Relaxed structures from a DFT study of atomic H adsorbed on Al-terminated γ-TiAl(110) precovered with 17.5 Al per nm²

They can include metastable forms and reference structures, such as a clean host or a free molecule. Learned potentials proposed many of the starting structures, and made any amorphous part.

A slab (Al72HTi36), relaxed in rev-vdW-DF2 with the first 48 atoms held:
109
Lattice="12.1905 0 0 -4.0635 11.2331 0 0 0 25" pbc="T T F"
Al 0 1.404 6
Al 4.064 1.404 6
Al 8.127 1.404 6
Al 0 4.212 6
Al 4.064 4.212 6
Al 8.127 4.212 6
Al 0 7.021 6
Al 4.064 7.021 6
Al 8.127 7.021 6
Al 0 9.829 6
Al 4.064 9.829 6
Al 8.127 9.829 6
Ti 2.032 0 7.404
Ti 6.095 0 7.404
Ti 10.159 0 7.404
Ti 2.032 2.808 7.404
Ti 6.095 2.808 7.404
Ti 10.159 2.808 7.404
Ti -2.032 5.617 7.404
Ti 2.032 5.617 7.404
Ti 6.095 5.617 7.404
Ti -2.032 8.425 7.404
Ti 2.032 8.425 7.404
Ti 6.095 8.425 7.404
Al 0 1.404 8.808
Al 4.064 1.404 8.808
Al 8.127 1.404 8.808
Al 0 4.212 8.808
Al 4.064 4.212 8.808
Al 8.127 4.212 8.808
Al 0 7.021 8.808
Al 4.064 7.021 8.808
Al 8.127 7.021 8.808
Al 0 9.829 8.808
Al 4.064 9.829 8.808
Al 8.127 9.829 8.808
Ti 2.032 0 10.212
Ti 6.095 0 10.212
Ti 10.159 0 10.212
Ti 2.032 2.808 10.212
Ti 6.095 2.808 10.212
Ti 10.159 2.808 10.212
Ti -2.032 5.617 10.212
Ti 2.032 5.617 10.212
Ti 6.095 5.617 10.212
Ti -2.032 8.425 10.212
Ti 2.032 8.425 10.212
Ti 6.095 8.425 10.212
Al 0.001 1.406 11.622
Al 4.062 1.402 11.623
Al 8.127 1.405 11.623
Al 0.001 4.214 11.623
Al 4.063 4.211 11.622
Al 8.127 4.212 11.623
Al 0.001 7.018 11.616
Al 4.064 7.018 11.621
Al 8.126 7.018 11.621
Al -0.001 9.831 11.616
Al 4.065 9.832 11.621
Al 8.127 9.831 11.621
Ti 2.032 0.001 13.02
Ti 10.162 0.003 13.015
Ti 2.032 2.808 13.025
Ti 6.09 2.803 13.019
Ti 10.164 2.814 13.019
Ti -2.03 5.618 13.019
Ti 2.032 5.615 13.02
Ti 6.093 5.613 13.015
Ti -2.03 8.425 13.004
Ti 2.03 8.425 13.004
Ti 6.095 8.425 13.013
Ti 2.03 11.232 13.019
Al -0.006 1.409 14.42
Al 4.062 1.399 14.434
Al 8.134 1.409 14.413
Al 0.001 4.217 14.434
Al 4.07 4.208 14.42
Al 8.12 4.208 14.413
Al 0.001 7.033 14.387
Al 4.069 7.02 14.414
Al 8.121 7.021 14.414
Al -0.001 9.817 14.387
Al 4.069 9.829 14.414
Al 8.122 9.83 14.414
Al -2.04 8.417 15.801
Al 2.04 8.433 15.801
Al 2.002 0.022 15.861
Al 6.128 0.041 15.86
Al 2.032 2.808 15.867
Al 6.103 2.83 15.865
Al 10.151 2.786 15.865
Al 2.061 5.595 15.861
Al 6.095 5.624 15.862
Al 10.126 5.575 15.86
Al 6.095 8.425 15.855
Al 6.095 11.226 15.862
Al -0.005 6.898 17.234
Al 0.005 9.952 17.233
Al -0.006 1.382 17.333
Al 8.133 1.406 17.334
Al 4.067 1.461 17.338
Al -0.004 4.155 17.338
Al 4.069 4.235 17.333
Al 8.121 4.21 17.334
Al 4.068 7.037 17.323
Al 8.121 7.02 17.324
Al 4.07 9.83 17.324
Al 8.122 9.813 17.323
H -0.001 8.426 18.221

A slab (Al72HTi36), relaxed in rev-vdW-DF2 with the first 48 atoms held:
109
Lattice="12.1905 0 0 -4.0635 11.2331 0 0 0 25" pbc="T T F"
Al 0 1.404 6
Al 4.064 1.404 6
Al 8.127 1.404 6
Al 0 4.212 6
Al 4.064 4.212 6
Al 8.127 4.212 6
Al 0 7.021 6
Al 4.064 7.021 6
Al 8.127 7.021 6
Al 0 9.829 6
Al 4.064 9.829 6
Al 8.127 9.829 6
Ti 2.032 0 7.404
Ti 6.095 0 7.404
Ti 10.159 0 7.404
Ti 2.032 2.808 7.404
Ti 6.095 2.808 7.404
Ti 10.159 2.808 7.404
Ti -2.032 5.617 7.404
Ti 2.032 5.617 7.404
Ti 6.095 5.617 7.404
Ti -2.032 8.425 7.404
Ti 2.032 8.425 7.404
Ti 6.095 8.425 7.404
Al 0 1.404 8.808
Al 4.064 1.404 8.808
Al 8.127 1.404 8.808
Al 0 4.212 8.808
Al 4.064 4.212 8.808
Al 8.127 4.212 8.808
Al 0 7.021 8.808
Al 4.064 7.021 8.808
Al 8.127 7.021 8.808
Al 0 9.829 8.808
Al 4.064 9.829 8.808
Al 8.127 9.829 8.808
Ti 2.032 0 10.212
Ti 6.095 0 10.212
Ti 10.159 0 10.212
Ti 2.032 2.808 10.212
Ti 6.095 2.808 10.212
Ti 10.159 2.808 10.212
Ti -2.032 5.617 10.212
Ti 2.032 5.617 10.212
Ti 6.095 5.617 10.212
Ti -2.032 8.425 10.212
Ti 2.032 8.425 10.212
Ti 6.095 8.425 10.212
Al 0 1.397 11.621
Al 4.065 1.397 11.625
Al 8.126 1.398 11.622
Al -0.003 4.21 11.613
Al 4.066 4.215 11.613
Al 8.127 4.213 11.613
Al -0.001 7.028 11.625
Al 4.063 7.028 11.621
Al 8.128 7.027 11.622
Al 0 9.829 11.631
Al 4.058 9.829 11.633
Al 8.133 9.829 11.633
Ti 2.042 -0.001 13.048
Ti 6.084 -0.001 13.047
Ti 2.025 2.813 12.986
Ti 6.106 2.815 12.989
Ti 10.155 2.804 13.004
Ti 2.038 5.612 12.988
Ti 6.099 5.621 13.005
Ti 10.149 5.611 12.99
Ti -2.021 8.426 13.047
Ti 2.022 8.426 13.048
Ti 6.094 8.431 13.019
Ti 6.096 11.228 13.019
Al 0.003 1.4 14.414
Al 4.066 1.429 14.398
Al 8.122 1.404 14.416
Al -0.008 4.207 14.386
Al 4.07 4.219 14.386
Al 8.128 4.213 14.399
Al -0.002 6.997 14.402
Al 4.061 7.026 14.415
Al 8.132 7.022 14.416
Al 0 9.83 14.406
Al 4.056 9.832 14.438
Al 8.134 9.828 14.438
Al 2.016 2.815 15.813
Al 6.113 2.845 15.816
Al 10.154 2.785 15.849
Al 2.045 5.617 15.815
Al 10.143 5.585 15.819
Al 2.055 0.003 15.909
Al 6.072 0.027 15.909
Al 6.1 5.644 15.85
Al -2.012 8.399 15.91
Al 2.012 8.424 15.909
Al 6.096 8.432 15.864
Al 6.095 11.229 15.863
Al 4.064 1.539 17.24
Al -0.001 6.894 17.246
Al -0.005 1.392 17.326
Al 8.127 1.418 17.329
Al 0.001 4.165 17.31
Al 8.127 4.213 17.324
Al 4.062 4.264 17.31
Al 4.069 7.037 17.326
Al 8.127 7.009 17.33
Al 4.071 9.841 17.337
Al 8.119 9.82 17.337
Al 0 9.818 17.375
H 0 9.864 18.982
